Simulation summary

At the r²SCAN+rVV10 level, the Al(111)/w-Al0.67Sc0.33N(0001)/Al(111) capacitor in short circuit (8 cation planes thick, ordered alloy with zigzag chains of the rarer cation, fcc Al strained to fit the film, abrupt single-domain model, with 1/3 O added for each outermost cation at its top interface, polarized toward the top interface, at the interface that the polarization points toward) (remark: not checked against measurements; an electrode reconstructed) shows a maximum vertical offset Δz of the film's O from its outermost cations (positive toward the electrode) of 1.83 Å.

According to r²SCAN+rVV10, an orthorhombic (Pca2_1) Hf0.5Zr0.5O2(111) ferroelectric capacitor with Ru(0001) electrodes at zero bias (6 cation planes thick, ordered alloy, hcp Ru strained to fit the film, abrupt single-domain model, polarization counted from cubic fluorite, with 1/2 H added for each outermost cation at its top interface, polarized away from the top interface, at the interface that the polarization points away from) (remark: not checked against measurements) has a maximum vertical offset Δz of the film's O from its outermost cations (positive toward the electrode) of 1.09 Å.

According to r²SCAN+rVV10, an orthorhombic (Pca2_1) Hf0.5Zr0.5O2(001) ferroelectric capacitor with W(110) electrodes at zero bias (8 cation planes thick, ordered alloy, bcc W strained to fit the film, abrupt single-domain model, polarization counted from cubic fluorite, with 1/2 O removed and 1/2 N added for each outermost cation at its top interface, polarized toward the top interface, at the interface that the polarization points toward) (remark: not checked against measurements; the film reconstructed here) has a maximum vertical offset Δz of the film's O from its outermost cations (positive toward the electrode) of 0.45 Å.

According to r²SCAN+rVV10, an orthorhombic (Pca2_1) Hf0.5Zr0.5O2(001) ferroelectric capacitor with Mo(110) electrodes at zero bias (8 cation planes thick, ordered alloy, bcc Mo strained to fit the film, abrupt single-domain model, polarization counted from cubic fluorite, with 1/2 F added for each outermost cation at its top interface, polarized away from the top interface, at the interface that the polarization points away from) (remark: not checked against measurements) has a maximum vertical offset Δz of the film's O from its outermost cations (positive toward the electrode) of 1.78 Å.